Simulation summary

According to PET-MAD-S 1.6 (machine-learned potential), Ge5Si2C (space group Cmm2) has a volume per atom of 18.8 Å³/atom.
According to DFT-PBEsol, AgAu3Sn3 (space group R-3) has a D(E) averaged from about 0.4 eV below to about 0.4 eV above EF of 0.346 states/eV per atom.
According to DFT-PBEsol, Bi substituting for Sn in Sn6SiO8 (space group I-4m2) (1 in 12) (remark: doubtful: the moment doesn't fit the electron count, so bands are partly filled on this k-mesh) has a computed widest gap in the density of states around EF of 0.504 eV and a computed ε(lowest unoccupied) − ε(highest occupied) of 0.000 eV.
According to optB88-vdW, Au substituting for Pd in SrPd4Al8 (space group C2/m) (1 in 8) (remark: doubtful: it includes the strain energy of another functional's geometry) has a substitution energy of 0.74 eV.
According to PBEsol+SOC, MgO10P2V2 (space group C2/m) has a largest atomic spin magnetic moment of 0.981 μB and a maximum magnitude of the site-projected orbital moment of 0.019 μB.
According to DFT-HSE06, CaZrN2 (space group Imma) has a volume per atom of 13.0 Å³/atom.
According to DFT-HSE06, a P dopant on a N site (PN) in Al2CNTa4 (space group P-3m1) (1 in every 4 substituted) has a D(E) averaged from about 0.4 eV below to about 0.4 eV above EF of 0.250 states/eV per atom.
At the DFT-r2SCAN level, AgBiCu2F8 (space group I422) shows a computed widest gap in the density of states around EF of 2.146 eV.
At the DFT (LDA) level, a (11-20)-oriented surface of Au3BaSi (space group R3m) (10.1 Å thick film) (remark: doubtful: it includes the strain energy of another functional's geometry) shows a surface energy σ of 1.25 J/m².
At the PET-OMat-S (machine-learned potential) level, a (001)-oriented surface of Fe4Ni7Pd (space group P-1) (12.3 Å thick film) shows a surface energy σ of 2.16 J/m².
At the DFT-HSE06 level, the (0001) surface of Pd3Ag (space group P63/mmc) (6.9 Å film) (remark: doubtful) shows a work function Φ of 5.13 eV.
According to DFT-r2SCAN, a (100)-oriented surface of MoO8TiV2 (space group Cmm2) (9.7 Å thick film) (remark: doubtful) has a magnetization M of 0.17 μ_B/atom.